short-circuited TaC(111)/Al0.75Y0.25N(0001)/TaC(111) capacitor with a wurtzite film and C-terminated electrodes, 8 cation planes thick, ordered alloy with zigzag chains of the rarer cation, rock-salt TaC strained to fit the film, abrupt single-domain model by RPBE on r2SCAN+rVV10 geometries (remark: the same calculation in r2SCAN+rVV10 missed its lab check; the electrode is strained by up to 6.2%; includes any change in the interface's bonding) → change in the electron barrier on polarization switching (pointing away from the electrode minus toward it) -0.85 eV